Simulation summary

## AlN, Mo migration by the interstitial mechanism, wurtzite, charge +2, unpaired electrons: 2
RPA+ on HSE06's orbitals results
remark: this method missed its lab check
diffusion barrier in the (0 0 1) plane: 2.36 eV

## zinc blende CdTe, vacancy-assisted diffusion of substitutional zinc on cadmium sites, q = -2
r2SCAN results
migration energy (E_m) for three-dimensional transport: 1.29 eV
highest saddle-point energy for solute jumps: 1.29 eV

## zinc blende GaP, O_i diffusion, q = 0
HSE06 results
migration energy (E_m) for three-dimensional transport: 2.51 eV

## fcc Ni, vacancy-assisted diffusion of substitutional platinum on nickel sites
r2SCAN results
migration energy (E_m) for three-dimensional transport: 1.54 eV
highest saddle-point energy for solute jumps: 1.54 eV
activation energy for diffusion (E_a): 2.91 eV
vacancy formation energy: 1.52 eV
vacancy–solute binding energy (positive values indicate attraction): 0.15 eV
experimental value: Ni (Fm-3m): activation energy of diffusion = 287 kJ/mol (for Pt, dilute)

## ordered Ba0.75Sr0.25TiO3 (I4mm), barium vacancy hopping, ion charge: 2, path: the easiest
HSE06 on a learned potential's paths results
diffusion barrier: 4.18 eV

## zircon-type ZrSiO4, vacancy-assisted diffusion of substitutional nitrogen on oxygen sites, q = +1
HSE06 results
remark: In r2SCAN a form with the empty site further from the guest, or the host further rearranged, lies up to 0.5 eV below the lowest compact form; The r2SCAN search in 96 sites also met a path whose top is at only about 1.8 eV; this method missed its lab check
migration barrier along [1 0 0]: 2.08 eV

## monoclinic ZrO2, interstitial vanadium diffusion, q = +5
r2SCAN results
remark: this method missed its lab check
migration barrier along [1 0 1]: 2.22 eV

## Y3PO3 (C2/m), Y migration by the vacancy mechanism, charge: 3, path: the easiest
HSE06 on a learned potential's paths results
diffusion barrier: 1.51 eV

## InY5Ge2 (I4/mcm), yttrium vacancy hopping, path: the easiest
r2SCAN on a learned potential's paths results
diffusion barrier: 0.85 eV

## 3C-SiC, Zr_i diffusion, q = +2
HSE06 results
remark: If the spin changes on the way, to 2 unpaired electrons, the barrier in r2SCAN could be as low as 1.84 eV
migration energy (E_m) for three-dimensional transport: 1.93 eV

## GaAs, B migration by the interstitial mechanism, zinc-blende, charge -1
r2SCAN results
migration energy barrier for 3D percolation: 0.90 eV

## rock salt MgO, Ag_i diffusion, q = +1
HSE06 results
migration energy (E_m) for three-dimensional transport: 0.12 eV

## rutile SnO2, He_i diffusion, q = 0
HSE06 results
migration barrier along [0 0 1]: 0.10 eV

## ordered zinc blende Si0.5Ge0.5, Mn_i diffusion, q = 0, unpaired electrons: 3
r2SCAN results
migration energy (E_m) for three-dimensional transport: 0.59 eV

## garnet Al5Y3O12, La_i diffusion, q = +3
HSE06 results
remark: r2SCAN's barrier changed by -0.34 eV from the smaller supercell to the larger, so it may not be converged in the cell's size; In r2SCAN a form with the displaced host atom further from the guest, or the host further rearranged, lies up to 0.4 eV below the lowest compact form
migration energy (E_m) for three-dimensional transport: 1.76 eV

## Mn2Ba2OSe2F2 (I4/mmm), fluorine vacancy hopping, ion charge: -1, path: the easiest
HSE06 on a learned potential's paths results
diffusion barrier: 0.43 eV

## diamond-cubic C, As_i diffusion, q = +1, unpaired electrons: 2
HSE06 results
remark: If the spin changes on the way, to 0 unpaired electrons, the barrier in r2SCAN could be as low as 7.98 eV; If the spin changes on the way, to 0 unpaired electrons, the barrier in HSE06 could be as low as 7.86 eV
migration energy (E_m) for three-dimensional transport: 8.40 eV

## scheelite-type MoCaO4, Ca_i diffusion, ion charge: 2, path: the easiest
HSE06 on a learned potential's paths results
diffusion barrier: 0.49 eV

## CoSc2Si2 (C2/m), Sc_i diffusion, path: the easiest
r2SCAN on a learned potential's paths results
diffusion barrier: 0.38 eV

## LaSi3N5 (P2_12_12_1), lanthanum vacancy hopping, ion charge: 3, path: the easiest
HSE06 on a learned potential's paths results
diffusion barrier: 3.11 eV

## zinc blende AlAs, Cu_i diffusion, q = +1
CCSD(T) embedded in RPA+ results
remark: The region's orbitals weren't clearly set apart from the rest in both structures, so the two regions may not be alike
migration energy barrier for 3D percolation: 0.58 eV

## La2CaB10O19 (C2), calcium vacancy hopping, ion charge: 2, path: the easiest
r2SCAN on a learned potential's paths results
diffusion barrier: 3.30 eV

## fcc Ag, vacancy-assisted diffusion of substitutional titanium on silver sites
r2SCAN results
migration energy (E_m) for three-dimensional transport: 0.66 eV
highest saddle-point energy for solute jumps: 0.66 eV
activation energy for diffusion (E_a): 1.54 eV
vacancy formation energy: 0.86 eV
vacancy–solute binding energy (positive values indicate attraction): -0.02 eV
experimental value: Ag (phase not stated): activation energy of diffusion = 198 kJ/mol, or 2.05 eV (for Ti, 1051 to 1220 K, dilute alloy interdiffusion)

## BAs, Ru migration by the interstitial mechanism, zinc-blende, charge 0, unpaired electrons: 2
r2SCAN results
remark: this method missed its lab check
migration energy barrier for 3D percolation: 2.10 eV